Computed values

| Crystal | Case | Functional | Remark | Result |
|---|---|---|---|---|
| gaseous chlorotrimethylsilane (SiMe3Cl) | Si atom (bonded to 3 C and Cl), free molecule | r2SCAN+rVV10 | - | bond length Si-C 1.86 Å; bond length Si-Cl 2.08 Å |
| Ru(0001), with a quarter layer of O in hcp hollows (2×2) | Si atom (bonded to 2 C and 2 Cl) of intact adsorbed SiMe2Cl2, coverage 0.99 per nm² | r2SCAN+rVV10 | at best metastable, as a reacted form is lower | bond length Si-C 1.84 Å; shortest bond length Si-Cl 2.06 Å; longest bond length Si-Cl 2.13 Å; height above the adsorbate-free surface's top heavy atom 2.8 Å |
| uncovered (111) face of copper | Si atom (in C3H7Cl2Si; bonded to C and 2 Cl, and to 2 Cu of the surface) of reacted Si(nPr)Cl3 (split into C3H7Cl2Si (on Cu) and Cl (on Cu)), adsorbate coverage of 1.14 per nm² | r2SCAN+rVV10 | other products may be lower | bond length Si-C 1.88 Å; shortest bond length Si-Cl 2.13 Å; longest bond length Si-Cl 2.14 Å; shortest bond length Si-Cu (to the surface) 2.26 Å; longest bond length Si-Cu (to the surface) 2.79 Å; height above the adsorbate-free surface's top heavy atom 2.1 Å |